Bi3Mn4O12(NO3) (bismuth manganese oxynitrate) [P312] | r2SCAN+U+rVV10 | B/G ratio: 2.45 | speed of sound (longitudinal): 4.85 km/s | transverse sound velocity: 2.49 km/s | average speed of sound: 2.79 km/s | Debye temperature (ΘD): 362 K | κL,min: 1.0 W/m-K
Ba2GaSn6 [Fm-3m] | r2SCAN | N(EF): 0.40 per eV per atom